We ran PET-OMat-S (machine-learned potential) on TaNbO5 (space group P21/m) (-1.2% uniaxial strain along [010]) and found that its strain-induced change in total energy is 1.444 meV per atom and its tension-positive uniaxial stress is -2.668 GPa.
We ran rigid-ion Morse (force field) on rhombohedral Cr₂O₃ (space group R-3c, #167) (shear strain of +1.2% between the [11-20] and [1-100] directions) and found that its strain-induced change in total energy is 0.495 meV per atom and its shear stress component is 1.346 GPa.
We ran PBE on PbSnSTe (space group R3m) (+2.4% biaxial strain in the (0001) plane) and found that its strain-induced change in total energy is 7.331 meV per atom and its average in-plane stress (tensile positive) is 1.568 GPa.
When rhombohedral MgCdSe₂ (space group R3m, #160) (-1% (10-10) biaxial strain) is calculated with r2SCAN, the strain-induced change in total energy is 1.233 meV per atom and the average in-plane stress (tensile positive) is -0.719 GPa.
We ran PBEsol on trigonal SiGe (space group P3m1, #156) (+1.5% biaxial strain parallel to (0001), zero out-of-plane strain) and found that its strain-induced change in total energy is 6.060 meV per atom and its average in-plane stress (tensile positive) is 2.932 GPa.
When cubic CsPbBr₃ (space group Pm-3m, #221) (+2% (111) biaxial strain) is calculated with PBE, the strain-induced change in total energy is 2.064 meV per atom and the average in-plane stress (tensile positive) is 0.393 GPa.
We ran PBEsol on trigonal Al₂PAs (space group P3m1, #156) (uniaxial strain ∥ [0001]: -0.8%) and found that its strain-induced change in total energy is 0.633 meV per atom and its tension-positive uniaxial stress is -1.137 GPa.
When monoclinic In₃Ga₅Sb₈ (space group Pm, #6) (uniaxial strain ∥ [001]: +0.5%) is calculated with PBE, the strain-induced change in total energy is 0.169 meV per atom and the tension-positive uniaxial stress is 0.347 GPa.
When rhombohedral Ca₃SiGe₅ (space group R3, #146) (-1.6% (0001) biaxial strain) is calculated with PET-MAD-S 1.6 (machine-learned potential), the strain-induced change in total energy is 4.896 meV per atom and the average in-plane stress (tensile positive) is -2.200 GPa.
When arsenopyrite FeAsS (-3% (100) biaxial strain) is calculated with PET-OMat-S (machine-learned potential), the strain-induced change in total energy is 34.48 meV per atom and the average in-plane stress (tensile positive) is -13.60 GPa.
We ran SevenNet-0 (machine-learned potential) on half-Heusler ScNiBi (-1.6% (001) biaxial strain) and found that its strain-induced change in total energy is 4.622 meV per atom and its average in-plane stress (tensile positive) is -2.336 GPa.
When MgZnO2 (space group R-3m) (+1% uniaxial strain along [11-20]) is calculated with rigid-ion Morse (force field), the strain-induced change in total energy is 0.767 meV per atom and the tension-positive uniaxial stress is 2.609 GPa.